DD-RSH-CAM run on boron carbide (Cm), W_i defect (remark: a lower state may be missing; a charge may not be stable; this method missed its lab check on levels) finished: zero phonon line (electron capture at charge +1) = 2.36 eV, relaxation energy (electron capture at charge +1) = 0.14 eV, mean phonon energy (electron capture at charge +1) = 92 meV, lower bound on the Huang Rhys factor (electron capture at charge +1) = 1.5, classical barrier to nonradiative capture (electron capture at charge +1) = 8.69 eV, emission peak if radiative (electron capture at charge +1) = 2.21 eV
r2SCAN with HSE06 band edges run on hexagonal lanthana, Cr_La defect (remark: a charge may not be stable; this method missed its lab check on levels) finished: zero phonon line (hole capture at charge 0) = 3.12 eV, relaxation energy (hole capture at charge 0) = 1.35 eV, mean phonon energy (hole capture at charge 0) = 64 meV, lower bound on the Huang Rhys factor (hole capture at charge 0) = 21.2, classical barrier to nonradiative capture (hole capture at charge 0) = 0.58 eV, emission width at 300 K (hole capture at charge 0) = 0.75 eV
r2SCAN with HSE06 band edges run on rutile magnesium fluoride, P_F defect (remark: an unsure finite-size correction) finished: zero phonon line (electron capture at charge +2) = 4.83 eV, relaxation energy (electron capture at charge +2) = 3.08 eV, emission width at 300 K (electron capture at charge +2) = 1.08 eV
r2SCAN+rVV10 with HSE06 band edges run on 2H-tungsten disulfide (P6_3/mmc), Ag_W defect (remark: a lower state may be missing) finished: zero phonon line (hole capture at charge -2) = 1.20 eV, relaxation energy (hole capture at charge -2) = 0.04 eV, emission width at 300 K (hole capture at charge -2) = 0.11 eV
DD-RSH-CAM run on α-quartz silica, K_i defect (remark: a lower state may be missing; this method missed its lab check on levels) finished: zero phonon line (hole capture at charge 0) = 10.02 eV, relaxation energy (hole capture at charge 0) = 3.30 eV, mean phonon energy (hole capture at charge 0) = 71 meV, lower bound on the Huang Rhys factor (hole capture at charge 0) = 46.4, classical barrier to nonradiative capture (hole capture at charge 0) = 3.41 eV, emission peak if radiative (hole capture at charge 0) = 6.72 eV
r2SCAN with HSE06 band edges run on ordered Hf0.5Zr0.5O2 (P2_1), B_O defect, chemically ordered alloy, host site 2a with 2 Zr/1 Hf/1 O coordination, d_avg = 2.21 Å (remark: a charge may not be stable) finished: zero phonon line (hole capture at charge +2) = 3.61 eV, relaxation energy (hole capture at charge +2) = 1.23 eV, emission width at 300 K (hole capture at charge +2) = 0.75 eV
r2SCAN with HSE06 band edges run on ordered Sc0.125Al0.875N (Cm), Cr_i defect, ordered alloy (remark: a lower state may be missing; an unsure finite-size correction) finished: zero phonon line (electron capture at charge +3) = 2.86 eV, relaxation energy (electron capture at charge +3) = 0.73 eV, mean phonon energy (electron capture at charge +3) = 61 meV, classical barrier to nonradiative capture (electron capture at charge +3) = 1.56 eV, emission width at 300 K (electron capture at charge +3) = 0.55 eV
DD-RSH-CAM run on indium gallium zinc oxide (R3m), Ag_i defect (remark: a lower state may be missing; this method missed its lab check on levels) finished: zero phonon line (electron capture at charge +2) = 2.97 eV, relaxation energy (electron capture at charge +2) = 1.16 eV, mean phonon energy (electron capture at charge +2) = 62 meV, lower bound on the Huang Rhys factor (electron capture at charge +2) = 18.6, classical barrier to nonradiative capture (electron capture at charge +2) = 0.70 eV, emission peak if radiative (electron capture at charge +2) = 1.80 eV